Q: What does transition-state theory on ωB97M-V//r²SCAN+rVV10 give for the reaction O-H* + HfCp2Cl2 → O-Hf(C5H5)2Cl* + HCl (HfCp2Cl2 = dichlorobis(cyclopentadienyl)hafnium) at a full inhibitor layer of bis(dimethylamino)dimethylsilane (bound by SiMe2(NMe2)2 + H* → SiC4H12N* + C2H7N; 2.1 per nm²), less one molecule per cell, on amorphous SiO$_{2}$ surface with an OH density of 4.1 nm⁻² (1.45 nm² cell, gas at 10 Pa) (remark: not checked against measurements; one patch of a glass that a learned potential made; the reference layer relaxed to a lower form; the slab has a lower form; with estimated vibrations)?
A: The lg(r$_{net}$ / s⁻¹) per site, competing pathways excluded, T = 150 °C is -4.7, the lg(r$_{net}$ / s⁻¹) per site, competing pathways excluded, T = 250 °C is -4.2 and the lg(r$_{net}$ / s⁻¹) per site, competing pathways excluded, T = 350 °C is -3.8.

Q: What does transition-state theory on ωB97M-V//r²SCAN+rVV10 give for the reaction O-[C5H13O2Si]* + Hf(NEtMe)4 → O-Hf(NEtMe)3* + [C5H13O2Si]NEtMe* (Hf(NEtMe)4 = tetrakis(ethylmethylamido)hafnium) at a full inhibitor layer of trimethoxy(propyl)silane (bound by Si(nPr)(OMe)3 + H* → SiC5H13O2* + CH4O; 2.5 per nm²), less one molecule per cell, on amorphous HfO$_{2}$ surface with an OH density of 6.7 nm⁻² (1.19 nm² cell, gas at 10 Pa) (remark: not checked against measurements; a by-product's leaving isn't counted; an unconfirmed saddle; crowded by its periodic images; one patch of a glass that a learned potential made; other bonds change too; the product can fall back, so it assumes a further step that takes 1 s; with estimated vibrations)?
A: The lg(r$_{net}$ / s⁻¹) per site, competing pathways excluded, T = 150 °C is -15.7, the lg(r$_{net}$ / s⁻¹) per site, competing pathways excluded, T = 250 °C is -16.6 and the lg(r$_{net}$ / s⁻¹) per site, competing pathways excluded, T = 350 °C is -17.2.

Task: estimate the transition-state theory on rev-vdW-DF2//r²SCAN+rVV10 result for the reaction O-H* + MoCl5 → O-MoCl4* + HCl at a full inhibitor layer of iodoethane (bound by EtI + H* → C2H5* + HI; 4.5 per nm²) on amorphous Al$_{2}$O$_{3}$ surface with an OH density of 7.2 nm⁻² (1.11 nm² cell, gas at 10 Pa) (remark: not checked against measurements; from a constrained structure, not a true saddle; one patch of a glass that a learned potential made; the slab has a lower form; with estimated vibrations).
Answer: lg(r$_{net}$ / s⁻¹) per site, competing pathways excluded, T = 250 °C -7.7, lg(r$_{net}$ / s⁻¹) per site, competing pathways excluded, T = 400 °C -6.5 and lg(r$_{net}$ / s⁻¹) per site, competing pathways excluded, T = 550 °C -5.7

Q: What does transition-state theory on rev-vdW-DF2//r²SCAN+rVV10 give for the reaction InMe3 → InMe2* + Me* (InMe3 = trimethylindium) at a full inhibitor layer of (dimethylamino)trimethylsilane (bound by SiMe3(NMe2) → SiC5H14N* + ½ H2; 2.0 per nm²), less one molecule per cell, on bare Mo(110) (1.54 nm² cell, gas at 10 Pa) (remark: not checked against measurements; an upper limit; other bonds change too; with estimated vibrations)?
A: The lg(r$_{net}$ / s⁻¹) per site, competing pathways excluded, T = 150 °C is 4.3, the lg(r$_{net}$ / s⁻¹) per site, competing pathways excluded, T = 250 °C is 4.3 and the lg(r$_{net}$ / s⁻¹) per site, competing pathways excluded, T = 350 °C is 4.2.